r2SCAN+rVV10 gives a free-standing Hf0.5Zr0.5O2 slab (parent phase: monoclinic P21/c, orientation: (100), cation layers: 6) (alternating planes of hafnium and zirconium, uptake of 1 NH3 per 27 Å² cell on each face) (remark: not checked against measurements) a d_1,2 (cation layers numbered from the surface, mean of both surfaces) of 2.216 angstrom, a d_2,3 (cation layers numbered from the surface, mean of both surfaces) of 2.795 angstrom and a d_3,4 (cation layers numbered from the surface, mean of both surfaces) of 2.245 angstrom. r2SCAN+rVV10 gives a free-standing HfO2 slab (parent phase: monoclinic P21/c, orientation: (001), cation layers: 6) (peroxo groups on both surfaces from 1 additional O per 26 Å² on each) (remark: not checked against measurements) a d_1,2 (cation layers numbered from the surface, mean of both surfaces) of 2.611 angstrom, a d_2,3 (cation layers numbered from the surface, mean of both surfaces) of 2.610 angstrom and a d_3,4 (cation layers numbered from the surface, mean of both surfaces) of 2.609 angstrom. r2SCAN+rVV10 predicts that a substrate-free ZrO2 film with a thickness of 5 cation layers, cut parallel to the (111) plane of the polar Pca21 crystal (top and bottom surfaces each with 4 adsorbed HF per 46 Å² cell, polar direction c) (remark: not checked against measurements) has an interlayer spacing between cation layers 1 and 2 (numbered from the positively polarized surface) of 3.062 angstrom, an interlayer spacing between cation layers 2 and 3 (numbered from the positively polarized surface) of 2.973 angstrom, an interlayer spacing between cation layers 3 and 4 (numbered from the positively polarized surface) of 2.986 angstrom and an interlayer spacing between cation layers 4 and 5 (numbered from the positively polarized surface) of 2.971 angstrom.